First-principles data

Crystal  System  Theory  Length of the In–As bond to the leaving group [Å]
intermediate 1 for oxidative attack of H2O2 on the In-As bond of In(OH)2(H2O)-AsH2 (InAs model cluster) in aqueous solution  4 further explicit waters, etchant at 1 mol/L, multistep oxidation; at this point: with the bond whole and no new group other than water on the metal after the oxidant has split  B3LYP-D4/C-PCM  2.629